Relaxed structures from a DFT study of the etch step O3(g) → O (on 1 Se) + O2 (near the surface, with no covalent bond to it) (O3 breaking its O-O bond) on monolayer WSe2

They can include metastable forms and reference structures, such as a clean host or a free molecule. Learned potentials proposed many of the starting structures, and made any amorphous part.

A slab (32 Se and 16 W atoms), relaxed in r2SCAN+rVV10 with the first atom held:
48
Lattice="13.1999 0 0 -6.5999 11.4314 0 0 0 20" pbc="T T F"
Se 1.65 0.953 6
Se 4.95 0.952 6
Se 8.25 0.952 6
Se 11.55 0.953 6
Se 0 3.811 6
Se 3.3 3.811 6
Se 6.6 3.811 6
Se 9.901 3.811 6
Se -1.65 6.668 6
Se 1.651 6.668 6
Se 4.95 6.669 6.001
Se 8.25 6.669 6
Se -3.3 9.527 6
Se 0.001 9.527 6
Se 3.299 9.526 6
Se 6.601 9.526 6
W 0 1.906 7.665
W 3.3 1.905 7.664
W 6.601 1.906 7.664
W 9.9 1.905 7.664
W -1.65 4.764 7.665
W 1.65 4.763 7.665
W 4.95 4.763 7.664
W 8.25 4.763 7.664
W -3.3 7.621 7.664
W 0.001 7.621 7.664
W 3.3 7.621 7.665
W 6.6 7.621 7.665
W -4.949 10.479 7.665
W -1.65 10.48 7.665
W 1.65 10.479 7.665
W 4.95 10.479 7.664
Se 1.651 0.953 9.329
Se 4.95 0.953 9.329
Se 8.25 0.953 9.329
Se 11.55 0.952 9.328
Se 0 3.811 9.329
Se 3.3 3.81 9.329
Se 6.601 3.811 9.329
Se 9.899 3.811 9.329
Se -1.65 6.669 9.329
Se 1.65 6.668 9.329
Se 4.95 6.668 9.329
Se 8.25 6.668 9.329
Se -3.299 9.526 9.329
Se 0 9.526 9.329
Se 3.3 9.526 9.329
Se 6.6 9.527 9.329

A slab (3 O, 32 Se and 16 W atoms), relaxed in r2SCAN+rVV10 with the first atom held:
51
Lattice="13.1999 0 0 -6.5999 11.4314 0 0 0 20" pbc="T T F"
Se 1.65 0.953 6
Se 4.949 0.958 5.995
Se 8.25 0.954 5.997
Se 11.55 0.953 6
Se 0 3.812 6
Se 3.299 3.81 6.002
Se 6.599 3.813 6
Se 9.899 3.812 5.999
Se -1.651 6.67 6.001
Se 1.649 6.668 6
Se 4.948 6.669 6
Se 8.247 6.669 5.996
Se -3.302 9.529 5.999
Se 0 9.527 5.999
Se 3.298 9.526 5.998
Se 6.6 9.528 5.999
W 0.002 1.907 7.663
W 3.299 1.903 7.665
W 6.601 1.906 7.662
W 9.899 1.907 7.663
W -1.65 4.764 7.664
W 1.649 4.764 7.665
W 4.948 4.765 7.665
W 8.25 4.765 7.664
W -3.306 7.619 7.663
W 0.001 7.622 7.665
W 3.299 7.622 7.664
W 6.6 7.623 7.663
W -4.952 10.481 7.669
W -1.648 10.489 7.661
W 1.65 10.48 7.663
W 4.948 10.477 7.662
Se 1.647 0.955 9.334
Se 4.953 0.953 9.328
Se 8.25 0.954 9.328
Se 11.55 0.953 9.326
Se -0.001 3.81 9.329
Se 3.299 3.81 9.33
Se 6.599 3.811 9.327
Se 9.899 3.811 9.329
Se -1.651 6.669 9.328
Se 1.651 6.669 9.33
Se 4.95 6.67 9.329
Se 8.247 6.671 9.331
Se -3.295 9.529 9.313
Se -0.001 9.529 9.327
Se 3.299 9.528 9.328
Se 6.596 9.527 9.329
O -4.627 9.604 11.961
O -3.061 11.102 11.992
O -3.569 10.054 12.511

A slab (3 O, 32 Se and 16 W atoms), relaxed in r2SCAN+rVV10 with the first atom held:
51
Lattice="13.1999 0 0 -6.5999 11.4314 0 0 0 20" pbc="T T F"
Se 1.65 0.953 6
Se 4.952 0.952 6.004
Se 8.25 0.952 6.006
Se 11.549 0.951 6.005
Se 0 3.811 6.004
Se 3.3 3.814 6.001
Se 6.6 3.811 6.006
Se 9.9 3.81 6.007
Se -1.649 6.67 6.004
Se 1.65 6.668 6.006
Se 4.949 6.668 6.007
Se 8.249 6.668 6.005
Se -3.298 9.525 6.004
Se 0.001 9.526 6.006
Se 3.3 9.526 6.007
Se 6.597 9.524 6.001
W 0 1.906 7.668
W 3.303 1.911 7.666
W 6.6 1.905 7.67
W 9.899 1.902 7.67
W -1.648 4.766 7.669
W 1.65 4.761 7.669
W 4.949 4.762 7.67
W 8.25 4.763 7.67
W -3.299 7.621 7.669
W 0 7.62 7.67
W 3.299 7.621 7.671
W 6.6 7.622 7.67
W -4.954 10.472 7.665
W -1.649 10.478 7.67
W 1.651 10.479 7.671
W 4.952 10.479 7.67
Se 1.655 0.949 9.308
Se 4.95 0.952 9.334
Se 8.25 0.952 9.336
Se 11.549 0.951 9.335
Se -0.001 3.812 9.334
Se 3.299 3.809 9.335
Se 6.599 3.81 9.335
Se 9.901 3.81 9.333
Se -1.65 6.669 9.335
Se 1.65 6.667 9.336
Se 4.95 6.668 9.335
Se 8.25 6.669 9.334
Se -3.3 9.526 9.333
Se 0 9.525 9.335
Se 3.301 9.526 9.336
Se 6.601 9.528 9.336
O 1.625 2.262 12.018
O 0.653 0.325 12.069
O 0.569 1.584 12.248

A slab (3 O, 32 Se and 16 W atoms), relaxed in r2SCAN+rVV10 with the first atom held:
51
Lattice="13.1999 0 0 -6.5999 11.4314 0 0 0 20" pbc="T T F"
Se 1.65 0.953 6
Se 4.949 0.953 6.002
Se 8.249 0.953 6.002
Se 11.548 0.952 5.999
Se -0.001 3.81 5.995
Se 3.302 3.809 5.996
Se 6.599 3.81 6.002
Se 9.895 3.809 5.996
Se -1.652 6.67 5.999
Se 1.649 6.67 5.999
Se 4.949 6.668 6
Se 8.249 6.668 6
Se -3.3 9.526 6
Se -0.001 9.527 6.001
Se 3.297 9.526 5.999
Se 6.599 9.527 6.002
W -0.001 1.905 7.664
W 3.298 1.907 7.665
W 6.599 1.904 7.667
W 9.9 1.907 7.664
W -1.658 4.762 7.66
W 1.656 4.762 7.66
W 4.948 4.763 7.665
W 8.25 4.762 7.665
W -3.301 7.621 7.665
W -0.001 7.622 7.665
W 3.299 7.622 7.664
W 6.599 7.62 7.665
W -4.948 10.479 7.665
W -1.652 10.479 7.666
W 1.65 10.479 7.665
W 4.945 10.478 7.664
Se 1.65 0.952 9.33
Se 4.948 0.953 9.331
Se 8.25 0.953 9.331
Se 11.547 0.95 9.329
Se -0.001 3.818 9.304
Se 3.297 3.81 9.331
Se 6.599 3.81 9.33
Se 9.901 3.81 9.33
Se -1.651 6.668 9.329
Se 1.649 6.669 9.328
Se 4.948 6.668 9.329
Se 8.249 6.668 9.33
Se -3.301 9.526 9.331
Se -0.001 9.527 9.33
Se 3.298 9.526 9.33
Se 6.598 9.527 9.328
O -1.183 3.166 11.997
O 0.984 3.179 12.076
O -0.102 2.53 12.231
